First-principles data

Within r2SCAN meta-GGA, PdRhCo4Pt2 (space group P2/m) (remark: doubtful: it includes the strain energy of another functional's geometry) is found to have an enthalpy of formation of -0.01 eV/atom.
YIn2GaN4 (space group I4/mmm) was studied in r2SCAN meta-GGA, where its enthalpy of formation equals -0.44 eV/atom.
ordered InP0.5Sb0.5 (space group P3m1) was studied in MACE-MPA-0 (machine-learned potential), where its enthalpy of formation equals -0.13 eV/atom.
Within DFT (PBEsol), RbFePBr (space group Cc) (remark: doubtful) is found to have an enthalpy of formation of -0.51 eV/atom.
ordered Sn0.5Ge0.25Si0.25 (space group R3m) was studied in DFT (PBEsol), where its enthalpy of formation equals 0.17 eV/atom.
ordered Al0.5In0.5N (space group P2/m) (P2/m chemical order, 67% hetero-pairs) was studied in PET-OMAD-S (machine-learned potential), where its enthalpy of formation equals -0.35 eV/atom.
Within PET-OMAD-S (machine-learned potential), HfRu3AlN3 (space group P-6m2) is found to have an enthalpy of formation of -0.31 eV/atom.
La4CoZn (space group F-43m) was studied in DFT (PBE), where its enthalpy of formation equals -0.17 eV/atom.
ordered GeS1.5Se0.5 (space group P3m1) was studied in optB88-vdW (remark: doubtful: it includes the strain energy of another functional's geometry), where its enthalpy of formation equals -0.26 eV/atom.
Ta3NiC4 (space group Immm) was studied in DFT (PBEsol), where its enthalpy of formation equals -0.19 eV/atom.
In the lab, Fe4N (Pm-3m) shows a formation enthalpy of -2.55 kcal/mol (298 K). Within MACE-MPA-0 (machine-learned potential), Fe4N (space group Pm-3m) is found to have an enthalpy of formation of -0.06 eV/atom.
α-Cs3Sb2Cl9 (space group P-3m1) was studied in PBE+D4, where its enthalpy of formation equals -1.57 eV/atom.
Within DFT (PBE), PtSi2C2Sn (space group P3m1) (remark: doubtful: it includes the strain energy of another functional's geometry) is found to have an enthalpy of formation of 0.00 eV/atom.
Within DFT (PBEsol), Sr3Si2P4 (space group C2/c) is found to have an enthalpy of formation of -0.90 eV/atom.
BaNi2B2O6 (space group I4/mcm) was studied in PBE+U, where its enthalpy of formation equals -2.30 eV/atom.
ordered In0.5Ga0.5As0.5P0.5 (space group R3m) was studied in PET-OMAD-S (machine-learned potential), where its enthalpy of formation equals -0.22 eV/atom.
Within PET-OMat-S (machine-learned potential), ZnMnSSe (space group R3m) is found to have an enthalpy of formation of -0.45 eV/atom.
ordered Mo0.375W0.625N (space group Cm) was studied in PET-OMat-S (machine-learned potential), where its enthalpy of formation equals -0.37 eV/atom.
Within r2SCAN meta-GGA, GeHf5N8 (space group Pm) is found to have an enthalpy of formation of -1.43 eV/atom.
ordered HgSe0.75Te0.25 (space group P3m1) was studied in DFT-LDA, where its enthalpy of formation equals -0.17 eV/atom.
PbHg3Se2Te2 (space group Pm) was studied in DFT-LDA, where its enthalpy of formation equals -0.15 eV/atom.
ordered Sr0.5Ca0.5CuO2 (space group P4/mmm) was studied in DFT (PBEsol) (remark: doubtful: it includes the strain energy of another functional's geometry), where its enthalpy of formation equals -1.82 eV/atom.
Rb2PbSnI6 (space group P4/mmm) was studied in revPBE+D3(BJ), where its enthalpy of formation equals -1.25 eV/atom.
TaP2SbO10 (space group P4mm) was studied in DFT (PBEsol), where its enthalpy of formation equals -1.57 eV/atom.